Calculated properties

When ZrN (Fm-3m) is measured, the band gap is 0 eV (NaCl type, a metal, no gap). r²SCANh gives cubic ZrN a computed electronic band gap of 0.00 eV.

hybrid DFT (HSE06) predicts that In5SnSb3Te [P1] has a computed electronic band gap of 0.21 eV.

hybrid DFT (HSE06) gives orthorhombic Sc2SrO4 [#63] a computed electronic band gap of 4.47 eV.

DFT (r2SCAN) predicts that tetragonal Zn2Cu9Sr [#141] has a computed electronic band gap of 0.00 eV.

DD-r²SCANH with spin-orbit coupling gives rhombohedral LaOF [R-3m] a computed electronic band gap of 7.22 eV.

DFT (r2SCAN) gives CuGeAs2 [I-42d] a computed electronic band gap of 0.00 eV.

DFT (r2SCAN) predicts that SiTe3 [Pnma] has a computed electronic band gap of 0.08 eV.

r²SCANh predicts that orthorhombic NbZrO4F [#17] has a computed electronic band gap of 4.51 eV.

hybrid DFT (HSE06) gives rhombohedral In4Sr3O9 [#155] a computed electronic band gap of 3.03 eV.

hybrid DFT (HSE06) predicts that orthorhombic Ba4CN4 [#62] has a computed electronic band gap of 2.02 eV.

r²SCANh gives triclinic MnCa8Ge7O24 [#2] a computed electronic band gap of 3.42 eV.

hybrid DFT (HSE06) predicts that kermesite (Sb2OS2) has a computed electronic band gap of 1.98 eV.